When a 2D sheet of tetragonal Cu<sub>2</sub>CrSe<sub>4</sub> (I-42m) (3L) is calculated with r2SCAN+rVV10, the calculated smallest direct gap is 0.530 eV.
When Ti substituting for Al (site 1 of 2) in InAl2As3 (Cc) (1 in 12) is calculated with r2SCAN meta-GGA, the substitution energy is 0.65 eV.
We ran DFT (PBEsol) on tetragonal Hf<sub>2</sub>FePdSb<sub>2</sub> (I-42d) and found that its mean electron effective mass is 0.93 m_e.
When Te incorporated on the Se sublattice (Te<sub>Se</sub>) in orthorhombic K<sub>2</sub>AgVSe<sub>4</sub> (Fddd) (substituted fraction x = 1/16) is calculated with HSE06 hybrid DFT (remark: doubtful: a label or description may not fit the structure that was computed), the lattice constant a is 13.64 Å, the lattice constant b is 6.055 Å and the lattice constant c is 13.58 Å.
When hexagonal Sr<sub>3</sub>IrN<sub>3</sub>(0001) (P6<sub>3</sub>/m) (7.9 Å thick film) is calculated with DFT (PBEsol), the density of states within about 0.2 eV of the Fermi level is 0.809 states/eV per atom.
When Mg substituting for Al in In2AlSb3 (P1) (1 in 6) is calculated with DFT (PBEsol), the lattice constant a is 4.325 Å, the lattice constant b is 4.323 Å, the lattice constant c is 8.479 Å, the mean distance from the doped site to its 5 nearest neighbours is 2.998 Å and the change in volume per atom is 0.431 %.
We ran PBEsol+D3 on Se incorporated on the I sublattice (SeI) in triclinic NaH<sub>4</sub>O<sub>2</sub>I (P-1) (substituted fraction x = 1/6) and found that its substitution energy is 2.56 eV.
We ran DFT (PBEsol) on Au substituting for Co in CaCoSb2 (P4/nmm) (1 in 8) (remark: doubtful) and found that its density of states within about 0.4 eV of the Fermi level is 0.587 states/eV per atom and its net spin moment of the cell is 5.277 μB.
We ran r2SCAN+rVV10 on trigonal Pb<sub>2</sub>GeBr<sub>6</sub> (P-31m) and found that its mean electron effective mass is 0.39 m_e.
When hexagonal Nb<sub>4</sub>SnC<sub>2</sub>S(11-20) (P-6m2) (8.1 Å thick film) is calculated with HSE06 hybrid DFT, the work function is 3.87 eV.
We ran HSE06 hybrid DFT on monoclinic RhPt<sub>8</sub>Al<sub>2</sub>(001) (C2/m) (11.8 Å thick film) and found that its work function is 4.83 eV.
We ran r2SCAN meta-GGA on rhombohedral CsAcTe<sub>2</sub>(11-20) (R-3m) (4.8 Å thick film) and found that its ionization energy is 4.92 eV.
When a neutral vacancy on the Al sublattice (VAl) (site 6 of 6) in trigonal Al<sub>6</sub>PAs<sub>3</sub>Sb<sub>2</sub> (P3m1) (supercell of 48 atoms) is calculated with DFT-LDA (remark: doubtful), the net spin moment of the cell is 0.104 μB and the largest spin moment on one atom is 0.009 μB.
We ran DFT-LDA on Sn substituting for S in 2H-TaS2 (P63/mmc) (2.78% Sn) (remark: doubtful: the cells may differ in a second way, such as a distortion that only some of them made, so their differences needn't come from the stated change) and found that its density of states within about 0.4 eV of the Fermi level is 0.496 states/eV per atom.
We ran DFT (PBEsol) on a neutral Pd-on-Ir antisite in Y3Ir2Pd (Cmmm) (24-atom cell) and found that its density of states within about 0.4 eV of the Fermi level is 0.474 states/eV per atom.
When UPdGa (P-62m) is calculated with DFT (PBEsol), the density of states within about 0.4 eV of the Fermi level is 1.872 states/eV per atom, the spin polarisation near the Fermi level is 66.17 % and the largest spin moment on one atom is 1.822 μB.